First-principles data

[r2SCAN meta-GGA] KMoO3(OH) (P212121): theoretical density = 3.09 g/cm³, ΔE vs. competing phases = 46 meV/atom, crystal binding energy relative to isolated atoms = 4.83 eV atom⁻¹; vs lab value: KMoO3(OH) (triclinic, P-1): density 3.24 g/cm³ (single crystal, directly measured density)
[r2SCAN meta-GGA] germanium monotelluride (GeTe) (R-3m, #166): net magnetic moment μ = 0.00 Bohr magnetons per atom